{"compound": "rhombohedral Bi(0001) deposited on wurtzite-stannite Cu2HgSiS4(110)", "method": "r²SCAN+rVV10", "remark": "this method failed a lab check: work of separation", "work per unit area to separate the interface into two free surfaces [J m⁻²]": 0.367}
{"compound": "Pnma Li3PO4(100) on P-3m1 CaMg2Bi2(01-11), fit 2", "method": "r²SCAN+rVV10", "work per unit area to separate the interface into two free surfaces [J m⁻²]": 0.171, "minimum atom–atom distance between film and substrate [Å]": 3.07, "dipole-induced potential shift at the interface [eV]": 0.00474}
{"compound": "Fm-3m Ag(110) on P3121 AlAsO4(01-12), fit 2", "method": "r²SCAN+rVV10", "remark": "this method failed a lab check: work of separation", "work per unit area to separate the interface into two free surfaces [J m⁻²]": 1.05}
{"compound": "B1 TbTe(100) deposited on fcc Cu(111)", "method": "r²SCAN+rVV10", "work per unit area to separate the interface into two free surfaces [J m⁻²]": 1.58, "minimum atom–atom distance between film and substrate [Å]": 2.72, "Φ(TbTe) − Φ(Cu) [eV]": -1.53}
{"compound": "rhombohedral MgPSe3(0001) deposited on orthorhombic Ca2SnO4(010)", "method": "r²SCAN+rVV10", "work per unit area to separate the interface into two free surfaces [J m⁻²]": 0.431, "minimum atom–atom distance between film and substrate [Å]": 2.98, "dipole-induced potential shift at the interface [eV]": 0.623}
{"compound": "monoclinic TaAs2(20-1) deposited on tetragonal V3B2(201)", "method": "r²SCAN+rVV10", "work per unit area to separate the interface into two free surfaces [J m⁻²]": 3.19, "minimum atom–atom distance between film and substrate [Å]": 2.00, "Φ(TaAs2) − Φ(V3B2) [eV]": 0.592}
{"compound": "cubic TiPtSn(110) deposited on cubic TlBr(110)", "method": "r²SCAN+rVV10", "work per unit area to separate the interface into two free surfaces [J m⁻²]": 1.13, "minimum atom–atom distance between film and substrate [Å]": 2.44, "dipole-induced potential shift at the interface [eV]": 0.252}
{"compound": "Fm-3m Co(100) on Fmmm Cs2P3(001)", "method": "r²SCAN+rVV10", "remark": "this method failed a lab check: work of separation", "work per unit area to separate the interface into two free surfaces [J m⁻²]": 0.374}
{"compound": "bct In(001) deposited on orthorhombic Ru5Si3(010)", "method": "r²SCAN+rVV10", "work per unit area to separate the interface into two free surfaces [J m⁻²]": 2.34, "minimum atom–atom distance between film and substrate [Å]": 2.58, "Φ(In) − Φ(Ru5Si3) [eV]": -0.682}
{"compound": "Ru(0001) coating on Na2O(111)", "method": "r²SCAN+rVV10", "remark": "this method failed a lab check: a work of adhesion's change between two substrates", "reversible work per unit area to separate the interface into two free surfaces [J m⁻²]": 0.660, "adhesion energy W_ad (capped at twice the metal's surface energy) [J m⁻²]": 0.662, "contact angle θ [degrees]": 143}
{"compound": "I4/mmm Pt2Si(112) on Fm-3m Co2FeSi(110)", "method": "r²SCAN+rVV10", "work per unit area to separate the interface into two free surfaces [J m⁻²]": 3.96, "minimum atom–atom distance between film and substrate [Å]": 2.42, "Φ(Pt2Si) − Φ(Co2FeSi) [eV]": 0.438}
{"compound": "α-CaF2(111) deposited on cubic SrTiO3(100), lattice match 3", "method": "r²SCAN+rVV10", "work per unit area to separate the interface into two free surfaces [J m⁻²]": 0.598, "minimum atom–atom distance between film and substrate [Å]": 2.02, "dipole-induced potential shift at the interface [eV]": -0.354}
{"compound": "cubic ZnSe(110) deposited on tetragonal NdOBr(001), lattice match 2", "method": "r²SCAN+rVV10", "work per unit area to separate the interface into two free surfaces [J m⁻²]": 0.163, "minimum atom–atom distance between film and substrate [Å]": 3.47, "dipole-induced potential shift at the interface [eV]": 0.0328}
{"compound": "hexagonal Zr(0001) deposited on CrB-type TaB(111)", "method": "r²SCAN+rVV10", "work per unit area to separate the interface into two free surfaces [J m⁻²]": 4.66, "minimum atom–atom distance between film and substrate [Å]": 2.38, "Φ(Zr) − Φ(TaB) [eV]": 0.0243}
{"compound": "3C-Ag(110) deposited on tetragonal CuInSe2(110)", "method": "r²SCAN+rVV10", "remark": "this method failed a lab check: work of separation", "work per unit area to separate the interface into two free surfaces [J m⁻²]": 1.15}
{"compound": "trigonal HfS2(0001) deposited on zircon-type HfSiO4(101)", "method": "r²SCAN+rVV10", "work per unit area to separate the interface into two free surfaces [J m⁻²]": 0.504, "minimum atom–atom distance between film and substrate [Å]": 2.76, "dipole-induced potential shift at the interface [eV]": -0.537}
{"compound": "Fm-3m InTe(100) on Fm-3m DyH2(110), fit 4", "method": "r²SCAN+rVV10", "work per unit area to separate the interface into two free surfaces [J m⁻²]": 1.38, "minimum atom–atom distance between film and substrate [Å]": 2.95, "Φ(InTe) − Φ(DyH2) [eV]": 2.68}
{"compound": "face-centered cubic Pd(111) deposited on trigonal La2O2S(0001), lattice match 2", "method": "r²SCAN+rVV10", "remark": "this method failed a lab check: work of separation", "work per unit area to separate the interface into two free surfaces [J m⁻²]": 1.38}
{"compound": "tetragonal BaSrTi2O6(100) [perovskite (110)] deposited on cubic CsCl(110)", "method": "r²SCAN+rVV10", "work per unit area to separate the interface into two free surfaces [J m⁻²]": 0.755, "minimum atom–atom distance between film and substrate [Å]": 2.86, "dipole-induced potential shift at the interface [eV]": 1.43}
{"compound": "P63/mmc NbSe2(0001) on Pmn21 Cu2MgSiSe4(110)", "method": "r²SCAN+rVV10", "remark": "this method failed a lab check: work of separation", "work per unit area to separate the interface into two free surfaces [J m⁻²]": 0.321}
{"compound": "P63/mmc Ti2AlC(0001) on Fd-3m ZrMo2(111)", "method": "r²SCAN+rVV10", "work per unit area to separate the interface into two free surfaces [J m⁻²]": 5.38, "minimum atom–atom distance between film and substrate [Å]": 2.79, "Φ(Ti2AlC) − Φ(ZrMo2) [eV]": 0.0983}
{"compound": "bct In(001) deposited on cubic HfB12(100)", "method": "r²SCAN+rVV10", "work per unit area to separate the interface into two free surfaces [J m⁻²]": 2.09, "minimum atom–atom distance between film and substrate [Å]": 2.35, "Φ(In) − Φ(HfB12) [eV]": -0.774}
{"compound": "tetragonal BaNb7O9(001) deposited on cubic HfC(100)", "method": "r²SCAN+rVV10", "work per unit area to separate the interface into two free surfaces [J m⁻²]": 1.17, "minimum atom–atom distance between film and substrate [Å]": 2.22, "Φ(BaNb7O9) − Φ(HfC) [eV]": -1.33}
{"compound": "hexagonal GaS(0001) deposited on trigonal ThCu2P2(0001)", "method": "r²SCAN+rVV10", "work per unit area to separate the interface into two free surfaces [J m⁻²]": 0.393, "minimum atom–atom distance between film and substrate [Å]": 2.57, "dipole-induced potential shift at the interface [eV]": -0.404}